orthorhombic MgIr2Si [Cmcm, no. 63]
functional: DFT (r2SCAN)
minimum iridium–silicon bond distance d_min: 2.42 Å
minimum magnesium–iridium bond distance d_min: 2.77 Å

Sr2Cr3O8 [P-1]
functional: GW (G0W0@r2SCAN)
calculated E_g: 1.05 eV

LiNbRhIn [F-43m]
functional: DFT (r2SCAN)
E_g (r2SCAN, no SOC): 0.74 eV

Sr4MgAu [P21/m]
functional: DFT (r2SCAN)
atomic volume: 40.6 Å³/atom

orthorhombic KGe3AsP2 [Pmc21, no. 26]
functional: r2SCAN+rVV10
formation energy from the elements: -0.24 eV atom⁻¹

trigonal MgZnNiTi3O9 [P3, no. 143]
functional: r2SCAN+U
minimum titanium–oxygen bond distance d_min: 1.87 Å
minimum zinc–oxygen bond distance d_min: 2.01 Å
minimum magnesium–oxygen bond distance d_min: 2.05 Å
minimum nickel–oxygen bond distance d_min: 2.06 Å

orthorhombic Na3AlP2 [Ibam, no. 72]
functional: hybrid DFT (HSE06)
calculated E_g: 2.19 eV

orthorhombic BaCu2AlSe4 [I222, no. 23]
functional: r2SCAN+rVV10
electron occupation of the 5p subshell per barium atom: 6.0
DOS-weighted average of E − E_F over occupied Ba 5p states: -12.10 eV
electron occupation of the 3d subshell per copper atom: 9.7
DOS-weighted average of E − E_F over occupied Cu 3d states: -1.93 eV
electron occupation of the 3p subshell per aluminum atom: 1.7
electron occupation of the 4p subshell per selenium atom: 4.9

Y3Cu4B4C3 [I4/mmm]
functional: DFT (r2SCAN)
mean imaginary part of the interband dielectric function from 800 to 2500 nm: 18

rhombohedral Sr3Pd7Ga2 [R-3m, no. 166]
functional: DFT (r2SCAN)
mean Bader effective charge Q_B of Sr: 1.35 e
mean Bader effective charge Q_B of Pd: -0.70 e
mean Bader effective charge Q_B of Ga: 0.41 e

monoclinic ScHf4Al [C2/m, no. 12]
functional: DFT (r2SCAN)
calculated E_gap with SO coupling: 0.00 eV

tetragonal PaPd6In [P4/mmm, no. 123]
functional: DFT (r2SCAN)
optical dielectric constant (real part, 633 nm): 10
Im(ε) at 633 nm: 32